| crystal | case | method | remark | (+1/-1) charge transition level above the a-Al<sub>2</sub>O<sub>3</sub> VBM [eV] | CTL (+1/-1) depth below the a-Al<sub>2</sub>O<sub>3</sub> CBM [eV] | (+1/-1) charge transition level above the a-SiO<sub>2</sub> VBM [eV] | CTL (+1/-1) depth below the a-SiO<sub>2</sub> CBM [eV] |
|---|---|---|---|---|---|---|---|
| extra H atom at an interstitial site near the amorphous Al<sub>2</sub>O<sub>3</sub>/amorphous SiO<sub>2</sub> interface | 3.0 Å into the amorphous Al2O3 from interface 1, bonded to 1 O at charge +1, bonded to 2 Al at charge -1 | HSE06 | one site in one model; its depth differs with its charge; this method missed its lab check | 3.77 | 1.66 | 4.29 | 3.18 |